{"formula": "SnRb₂H₅F", "sg": "I4mm", "xc": "optPBE-vdW", "theoretical direct band gap [eV]": 2.171}
{"formula": "AlGa₂In₄As₇", "sg": "C2", "xc": "HSE06", "lattice parameter a [Å]": 13.25, "cell parameter along the b axis [Å]": 5.917, "cell length c [Å]": 9.332, "mass density [g cm⁻³]": 5.271, "average nearest-neighbor distance [Å]": 2.515, "β (conventional cell) [°]": 97.99}
{"formula": "Zn₂PbHgS₃Se", "sg": "Cm", "xc": "PBEsol", "remark": "without LO-TO splitting", "highest phonon wavenumber at q = 0 (without LO–TO splitting) [cm⁻¹]": 315}
{"formula": "PbNiAg₂O₄", "sg": "P2/m", "xc": "CHGNet 0.3.0 (machine-learned potential)", "remark": "not the ground state", "bulk modulus K [GPa]": 89}
{"formula": "Ni₉ScLa₂", "sg": "R3̄m", "xc": "PBEsol", "volume per atom [Å3/atom]": 14}
{"formula": "AgErTe₂", "sg": "P4̄2₁m", "case": "at p = 1 GPa", "xc": "PBEsol", "remark": "doubtful", "D(E) averaged from about 0.2 eV below to about 0.2 eV above EF [states/eV per atom]": 1.659}
{"formula": "WHf₄Se₆Te₄", "sg": "P3m1", "xc": "HSE03", "theoretical bandgap [eV]": 0.0}
{"formula": "Cd₂Pb₃S₅", "sg": "I4/mmm", "case": "-1.5% equibiaxial strain in (100)", "xc": "HSE06", "cell length c [Å]": 27.90, "mass density [g cm⁻³]": 7.004, "average nearest-neighbor distance [Å]": 2.686, "minimum distance from Cd to its nearest neighbors [Å]": 2.542, "maximum first-shell bond length around cadmium [Å]": 2.927, "perpendicular strain ε⊥ along the (100) normal [%]": 1.313}